formula & method & remark & result \\
\hline
P63/mmc NbSe2(0001) on Fm-3m PbPo(111) & r2SCAN+rVV10 & this method failed a lab check: work of separation & W$_{sep}$ 0.447 J/m2 \\
PaN (111) (Fm-3m)/Pt$_2$Si (101) (I4/mmm) interface & r2SCAN+rVV10 & - & W$_{sep}$ 3.83 J/m2; shortest interatomic distance across the interface 2.68 Å; Φ(PaN) − Φ(Pt$_2$Si) -1.79 eV \\
Pnma SrSnO3(101) on Fd-3m Ge(100), fit 3 & r2SCAN+rVV10 & - & W$_{sep}$ 1.45 J/m2; shortest interatomic distance across the interface 1.84 Å; dipole-induced potential shift at the interface -0.483 eV \\
IrO$_2$ (110) (P4$_2$/mnm)/SnO$_2$ (100) (P4$_2$/mnm) interface & r2SCAN+rVV10 & this method failed a lab check: work of separation & W$_{sep}$ 0.897 J/m2 \\
MgI$_2$ (0001) (P-3m1)/Bi$_2$Se$_3$ (0001) (R-3m) interface & r2SCAN+rVV10 & - & W$_{sep}$ 0.235 J/m2; shortest interatomic distance across the interface 4.00 Å; dipole-induced potential shift at the interface -0.156 eV \\
Li (111) (Im-3m)/TaNi$_3$ (001) (Pmmn) interface & r2SCAN+rVV10 & - & W$_{sep}$ 2.42 J/m2; shortest interatomic distance across the interface 2.31 Å; Φ(Li) − Φ(TaNi$_3$) -2.03 eV \\
CuAl (001) (C2/m)/Si (100) (Fd-3m) interface & r2SCAN+rVV10 & this method failed a lab check: work of separation & W$_{sep}$ 2.31 J/m2 \\
BaBiO$_3$ (001) (C2/m)/MoTe$_2$ (0001) (P6$_3$/mmc) interface & r2SCAN+rVV10 & - & W$_{sep}$ 0.271 J/m2; shortest interatomic distance across the interface 3.49 Å; dipole-induced potential shift at the interface -0.584 eV \\
In (101) (I4/mmm)/NbB$_2$ (10-11) (P6/mmm) interface, coincidence cell 2 & r2SCAN+rVV10 & - & W$_{sep}$ 1.66 J/m2; shortest interatomic distance across the interface 2.43 Å; Φ(In) − Φ(NbB$_2$) -0.421 eV \\
GeTe (100) (Fm-3m)/SrAgP (10-10) (P6$_3$/mmc) interface & r2SCAN+rVV10 & - & W$_{sep}$ 0.628 J/m2; shortest interatomic distance across the interface 2.72 Å; dipole-induced potential shift at the interface 0.383 eV \\
I4/mmm NbGa3(001) on P-6m2 WC(10-11) & r2SCAN+rVV10 & - & W$_{sep}$ 3.85 J/m2; shortest interatomic distance across the interface 2.29 Å; Φ(NbGa$_3$) − Φ(WC) 0.222 eV \\
Rb$_2$Se (110) (Fm-3m)/LiC (101) (Immm) interface & r2SCAN+rVV10 & - & W$_{sep}$ 0.338 J/m2; shortest interatomic distance across the interface 2.47 Å; dipole-induced potential shift at the interface -0.0860 eV \\